DFT results

PBEsol on rescaled r2SCAN geometries predicts that a free-standing 1.09 nm thick (110) film of Ir (Fm-3m) (8 atomic layers, with 9.5 O atoms/nm² adsorbed in an ordered layer on the top face, 300 K, current along [001]) (remark: not checked against measurements; for the clean film: a lower magnetic state may have been missed; for the clean film: functionals differ widely on its moments) has a ratio to the clean film's ballistic conductance (along the same crystal direction) of 0.757.